compound	space group	system	functional	remark	result
aminated monoclinic HfO2(001), with 3.8 bridging NH2 and 3.8 bridging OH per nm²	-	C atom (in C5HF6O2; bonded to 3 F and C; one of 2 alike) of reacted hexafluoroacetylacetone (enol) (split into C5HF6O2 (on Hf) and H (on O)), coverage 0.95 per nm²	r2SCAN ΔSCF on r2SCAN+rVV10 geometries	not checked against measurements; the surface is metastable, as it has a lower form; other products may be lower; less sure, as electrons probably drifted into a level that the hole pulls down	C 1s binding energy shift referenced to gas-phase 1,1,1,5,5,5-hexafluoro-2,4-pentanedione (C bonded to 3 F and C), mean over 2 such atoms -2.15 eV; final-state (screening) part of the C 1s shift (relative to C bonded to 3 F and C in gaseous Hhfac, a mean over 2 such atoms) -0.98 eV
IrO2	P42/mnm, No. 136	Mn diffusing by the vacancy mechanism, on Ir's site, paired with a vacancy of Ir	PBEsol on r2SCAN geometries	not checked against measurements	binding energy of the solute–vacancy pair (positive values mean binding) 0.09 eV
beta-Ga2O3	-	F–Fe defect pair (F_O–Fe_Ga), in its lowest form at each charge	hybrid DFT (HSE06)	the supercell may bias an open shell's anisotropy; not checked against measurements	slope of defect formation energy vs. (001) biaxial tensile strain, charge state +1, Fermi level at VBM -45 meV/%; strain derivative of the defect formation energy under uniaxial tension along [100], charge state +1, Fermi level at the VBM 5 meV/%
aqueous oxidation of the Si-Sb bond of Si(OH)3-SbH2 (a cluster model of antimony-doped silicon) by H2O2	-	3 further explicit waters, etchant at 1 mol/L, multistep oxidation	LC-ωPBE-D3(BJ)/SMD//B3LYP-D4	this method missed its lab check; in ωB97M-V/SMD it lies below a neighboring minimum, so is no barrier from that side	relative Gibbs energy of TS1 (Si-O bond forming and H transfer, 25 °C, separated reactants taken as zero) 68.5 kJ mol⁻¹
hydroxylated m-ZrO2(-111) (4.5 μ-OH per nm²)	-	those unreacted O-H bonds that were held in place (1 per cell) around the step O-H* + HfCl4 → O-HfCl3* + HCl, 1.3 nm² cell	finite-field PBEsol	not checked against measurements; each bond is taken as a local mode	integrated molar absorption coefficient summed over their IR stretching bands (before the step, field normal to the surface) 4 km/mol
diamond cubic Si	Fd-3m, No. 227	Ge–Zn defect pair (Ge_Si–Zn_Si), net spin 1 μB at charge -1 and 0 μB at charge -2	DD-r2SCAN	-	ΔQ (-1/-2) 1.43 amu^½ Å; largest atomic displacement between the -1 and -2 charge states 0.09 Å
a-InGaZnO (In:Ga:Zn = 5:1:6)	-	O atom (bonded to 2 In and 1 Zn; 3.09 Å from the defect) at an O vacancy (charge 0; the missing O was bonded to 2 In and 1 Ga; nearest metals In at 1.6 Å, Ga at 1.7 Å, In at 2.4 Å, Zn at 3.3 Å and In at 3.6 Å)	HSE06 on r2SCAN geometries	such values missed their lab check; a learned potential made the glass; it may ionize in a larger cell	NQCC C_Q for ¹⁷O 6.59 MHz
ordered AlSb0.5As0.5	P-4m2, No. 115	Mn at an interstitial site (Mn_i), an ordered alloy, in the growth that favours it most, with chemical potentials relative to the elements of -0.45 eV for Mn	r2SCAN+rVV10 with HSE06 band edges	a lower state may be missing; not checked against measurements	formation energy at the VBM for charge state +2 0.32 eV; formation energy at the VBM for charge state +1 1.07 eV; formation energy (EF = Eg/2) 1.66 eV
the reaction AlH2(CH3)* → AlH2* + CH3* on Al/Cu-terminated η2-CuAl(001) (axes b < c < a)	-	-	optB88-vdW//rev-vdW-DF2	the same calculation in rev-vdW-DF2 missed its lab check	forward barrier Ea,fwd, referenced to the adsorbed reactant 0.84 eV; apparent activation barrier, referenced to the gas-phase reactant -1.39 eV
reaction hfac* + HI* → Hhfac* + I* on Cu(111)	-	Hhfac: hexafluoroacetylacetone (enol), hfac: hexafluoroacetylacetonate	harmonic transition-state theory on RPBE//rev-vdW-DF2	the path may rise further; only an estimate, as no saddle converged	log10 of the forward rate constant in s⁻¹ at 200 °C, per site at unit coverages 7.3; log10 of the forward rate constant in s⁻¹ at 300 °C, per site at unit coverages 8.2; log10 of the forward rate constant in s⁻¹ at 400 °C, per site at unit coverages 8.8; log10(k_rev/s⁻¹) at 300 °C, per site at unit coverages -5.3
aqueous cleavage of the Si-H bond of SiH-H on an edge of a ten-atom cage cut from silicon and capped with H, as on a (100) face (a cluster model of silicon) by HF with H3O⁺	-	3 further explicit waters, etchant at 1 mol/L, its parts already together, direct path with no adduct	ωB97M-V/SMD//B3LYP-D4	this method missed its lab check	contribution of the gas-phase electronic energy to Δ‡G at T = 25 °C 41.1 kJ mol⁻¹; implicit solvation contribution to the free energy barrier at 25 °C 0.1 kJ mol⁻¹; ZPE correction to the activation free energy at 25 °C 1.5 kJ mol⁻¹; thermal enthalpy contribution to the Gibbs free energy of activation at 25 °C 1.2 kJ mol⁻¹; entropy correction (-TΔS) to the Gibbs activation energy at 25 °C 54.9 kJ mol⁻¹
Ge+Sn co-substituted ZrO2 with the tetragonal P42/nmc structure (cation-site fractions: 3.12% Ge, 3.12% Sn)	-	stress-free, one quasi-random Zr30GeSnO64 cell	HSE06 on r2SCAN+rVV10 geometries	not checked against measurements	calculated bandgap energy (counting any defect levels) 5.7 eV
added Ni atom in a-Nb2O5	-	charge +1, Fermi level at mid-gap, mean over cells' lowest sites	DD-PBE0 on r2SCAN geometries	not checked against measurements; a learned potential made the glass; charge or spin leaves the guest in some cells; the glass settled further in some cells	solution energy (atomic Ni reference) -4.31 eV
atomic phosphorus incorporated interstitially just below the Si-terminated (10-12) facet of TaSi2	-	1.0 P atoms/nm², most stable site up to 2.15 Å deep	rev-vdW-DF2	a host atom moved far off its site; metastable, as a structure with a displaced host atom lies over 1 eV lower	largest shift in a host atom's position 1.36 Å; elastic energy of the host crystal 4.45 eV
a-InGaZnO4 (6.9 OH/nm²)	-	band of the O-H stretch of OH bonded to Ga and Mo (one mode per cell) at the reacting site before the step O-H* + O-MoO2Cl* → (O)2MoO2* + HCl (earlier: MoO2Cl2 binds at O-H and loses Cl as HCl), 1.2 nm² cell	DFT-PBEsol	such values missed their lab check in r2SCAN+rVV10; one small patch, and a learned potential made the glass	wave number (harmonic) 3706 1/cm
PdSi	Pnma, No. 62	isolated [001] nanowire with a diameter of 0.43 nm, made, 6 atoms per repeat, as Pd3Si3, 300 K, current along the wire	RPBE on rescaled r2SCAN geometries	not checked against measurements; partly reconstructed from the ideal cut	conductance in the ballistic limit (Fermi energy shifted by -0.2 eV) 0.0390 G₀; conductance in the ballistic limit (Fermi energy shifted by -0.1 eV) 0.0008 G₀; conductance in the ballistic limit (Fermi energy shifted by +0.1 eV) 0.0012 G₀; conductance in the ballistic limit (Fermi energy shifted by +0.2 eV) 0.0567 G₀